Computed values

| crystal | symmetry | case | expt. | method | remark | static permittivity |
|---|---|---|---|---|---|---|
| ordered Mg<sub>0.5</sub>Zn<sub>0.5</sub>O | R3m | -1.5% biaxial strain in the (0001) plane | - | PBE | - | 8 |
| LuNaSSe | I4<sub>1</sub>md | +0.5% uniaxial strain along [110] | - | PBE | - | 23 |
| anatase TiO2 | I41/amd | at 12 GPa | TiO2 (anatase, I41/amd) at ambient pressure: static permittivity = 31 (298 K, at 1 MHz) | PBE | - | 44 |
| 8H-ZnS | P6<sub>3</sub>mc | +1.5% uniaxial strain along [0001] | unstrained ZnS (zincblende, F-43m): static permittivity = 8.5 | PBE | - | 9 |
| Y<sub>2</sub>ScInN<sub>4</sub> | R3m | -4.5% biaxial strain in the (0001) plane | - | PBEsol | doubtful | 55 |
| hexagonal CdS | - | +2% uniaxial strain along [11-20], other dimensions held | unstrained CdS (hexagonal, P63mc): static permittivity = 8.9 (single crystal) | PBEsol | doubtful | 10 |
| fluorite CdF<sub>2</sub> | - | - | static permittivity = 8.33 (300 K, at 0.1-10 MHz) | PBE+D3 | - | 9 |
| Sc<sub>2</sub>AlGa<sub>3</sub>N<sub>6</sub> | P2/m | - | - | PBEsol | - | 61 |